DFT results

H4NF-III; vdW-DF3-opt2; v_L (polycrystal) 6.976 km s⁻¹; transverse wave speed c_T in a polycrystalline solid 3.759 km s⁻¹; Debye temperature derived from elastic moduli 695.1 K
tetragonal Li1 Ru1 Zn1 Zr3 (No. 139); HSE06 hybrid DFT; v_L (polycrystal) 5.294 km s⁻¹; transverse wave speed c_T in a polycrystalline solid 2.945 km s⁻¹; Debye temperature derived from elastic moduli 372.8 K